ZrS (P4/nmm), +3% biaxial (110) strain at constant perpendicular cell length by PET-MAD-S 1.6 (machine-learned potential) (remark: doubtful: it relaxed to a cell whose proportions differ from the given one's by over 8%) → strain energy per atom 18.57 meV atom⁻¹, average in-plane stress (tensile positive) 4.706 GPa
Pb6CdSTe6 (R3m), ε_biax = -0.5% in the (0001) plane by GFN1-xTB (tight binding) → strain energy per atom 0.317 meV atom⁻¹, average in-plane stress (tensile positive) -0.345 GPa
NaCl-type SnSe, ε_biax = +0.75% in the (111) plane by HSE06 → strain energy per atom 0.737 meV atom⁻¹, average in-plane stress (tensile positive) 0.583 GPa
cubic Laves phase Au2Pb, ε_biax = -1.5% in the (001) plane by LDA → strain energy per atom 4.152 meV atom⁻¹, average in-plane stress (tensile positive) -1.793 GPa
Ag2HgSiSe2Te2 (Pm), uniaxial [001] strain of -1.2% by r²SCAN → strain energy per atom 0.512 meV atom⁻¹, uniaxial stress (tension positive) -0.463 GPa
Co2PtNi (P4/mmm), ε_biax = -2.4% in the (001) plane by EAM (force field) → strain energy per atom 7.358 meV atom⁻¹, average in-plane stress (tensile positive) -4.513 GPa
Nb4Mo8IrRh3 (Cm), ε_biax = -3% in the (001) plane by SevenNet-0 (machine-learned potential) → strain energy per atom 40.09 meV atom⁻¹, average in-plane stress (tensile positive) -13.95 GPa
BaPb3 (R-3m), +2.25% strain along [0001], no Poisson relaxation by r²SCAN (remark: doubtful) → strain energy per atom 3.006 meV atom⁻¹
ordered Ga0.5Al0.5Se (P-6m2), ε_biax = -1% in the (0001) plane by MACE-MPA-0+D3(BJ) (machine-learned potential) → strain energy per atom 1.772 meV atom⁻¹, average in-plane stress (tensile positive) -1.192 GPa
cubic ScN, ε_biax = -0.5% in the (001) plane by MACE-MPA-0 (machine-learned potential) → strain energy per atom 0.793 meV atom⁻¹, average in-plane stress (tensile positive) -2.237 GPa
La2YScO6 (P2_1/c), +1.6% biaxial (001) strain at constant perpendicular cell length by r²SCAN → strain energy per atom 7.867 meV atom⁻¹, average in-plane stress (tensile positive) 5.684 GPa
VHfCN (R3m), uniaxial [1-100] strain of +1.5% by PET-MAD-S 1.6 (machine-learned potential) → strain energy per atom 2.683 meV atom⁻¹, uniaxial stress (tension positive) 5.506 GPa
rhombohedral BaBiO3, under +3.6% shear between [0001] and [11-20] by PBEsol (remark: doubtful: the cells may differ in a second way, such as a distortion that only some of them made, so their differences needn't come from the stated change) → strain energy per atom 1.050 meV atom⁻¹
Cu6Hf2TaAs6 (P-31m), ε_biax = -3% in the (11-20) plane by PET-OMAD-S (machine-learned potential) → strain energy per atom 15.44 meV atom⁻¹, average in-plane stress (tensile positive) -5.418 GPa
Hf3Zr2CrN6 (P2/m), +2% strain along [100], no Poisson relaxation by PET-OMat-S (machine-learned potential) → strain energy per atom 5.370 meV atom⁻¹, uniaxial stress (tension positive) 7.433 GPa
K2AgCl (Cmcm), +4.5% shear strain between [001] and [100] by LDA → strain energy per atom 3.132 meV atom⁻¹, σ_shear 0.737 GPa
YCo (Cmcm), -3% uniaxial strain along [100] by PET-OMAD-S (machine-learned potential) → strain energy per atom 2.141 meV atom⁻¹, uniaxial stress (tension positive) -1.046 GPa
body-centered tetragonal NbO2 (I4_1/a), under +3.6% shear between [001] and [110] by MACE-MPA-0 (machine-learned potential) → strain energy per atom 3.514 meV atom⁻¹, σ_shear 2.567 GPa
Mg2SnSiN4 (I-4), ε_biax = -1.5% in the (001) plane by vdW-DF2 → strain energy per atom 3.303 meV atom⁻¹, average in-plane stress (tensile positive) -2.695 GPa
RbZnAuTe2 (Cmme), ε_biax = -2.4% in the (010) plane by CHGNet 0.3.0 (machine-learned potential) → strain energy per atom 1.665 meV atom⁻¹, average in-plane stress (tensile positive) -0.310 GPa
hcp Mg (P6_3/mmc), ε_biax = +2% in the (0001) plane by PBEsol (remark: doubtful: the k-mesh, or the interpolation on it, may be too coarse) → strain energy per atom 3.040 meV atom⁻¹, average in-plane stress (tensile positive) 1.460 GPa
stannite Cu2HgSnSe4, +2% biaxial (001) strain at constant perpendicular cell length by r²SCAN → strain energy per atom 7.187 meV atom⁻¹, average in-plane stress (tensile positive) 2.348 GPa
NbMoCr3C2 (Cm), uniaxial [001] strain of +1% by HSE06 → strain energy per atom 0.699 meV atom⁻¹, uniaxial stress (tension positive) 2.121 GPa
ordered Cd0.25Hg0.75Te (Pmn2_1), ε_biax = -0.75% in the (001) plane by Stillinger-Weber (force field) → strain energy per atom 0.854 meV atom⁻¹, average in-plane stress (tensile positive) -0.545 GPa